compound & case & functional & remark & solution energy (taking up wurtzite BeO and giving off wurtzite ZnO) [eV per Be] \\
\hline
a free-standing (0001) film of 7 cation layers cut from wurtzite (P63mc) ZnO & 2×2 cell, with 2 × (OH⁻ added on the positive face and H⁺ added on the negative face), doped with 1 Be for Zn per 36 Å² cell, dopants in the middle layers & one-shot HSE06 on r2SCAN+rVV10 orbitals and geometries & not checked against measurements & 0.762 \\